formula  space group  functional  remark  mixing enthalpy with respect to Fm-3m Sr2AlTaO6 and Fm-3m Ca2AlTaO6 [meV per atom]
SrCaAlTaO6  F-43m  r²SCAN+D3(BJ)  doubtful: the cell and its end members may not have kept one structure  3.296